Q: What does BEEF-vdW give for tetragonal As2In3NaS2 (P-4m2) (remark: doubtful: the result may have an error that comes from the set-up or the analysis)?
A: The G_H is 17.23 GPa, the isotropic Young's modulus in the Voigt–Reuss–Hill (VRH) scheme is 45.00 GPa, the elastic tensor component C11 is 75.00 GPa, the elastic tensor component C12 is 14.66 GPa, the elastic tensor component C13 is 29.47 GPa and the elastic tensor component C33 is 52.00 GPa.